First-principles data

A sheet of Sn2Si4As3P3 was studied in DFT-LDA, where its calculated E$_{g}$ (direct) equals 1.709 eV.

LuCr$_{4}$Si$_{2}$ [Pnnm, no. 58] was studied in DFT (PBE), where its ΔE$_{f}$ equals -0.34 eV per atom.

Eu$_{3}$Al$_{2}$Ge$_{4}$O$_{14}$ [P321, no. 150] was studied in PBE+U, where its cell volume per atom equals 13.2 Å³ per atom.

Y$_{4}$GaN$_{5}$ [R$\bar{3}$m, no. 166] (using the Sc$_{4}$GaN$_{5}$ cell parameters) was studied in DFT (PBE), where its average nearest-neighbor distance ⟨d$_{NN}$⟩ equals 2.218 Å and its mean Y-site bond distance (CN = 6) equals 2.267 Å.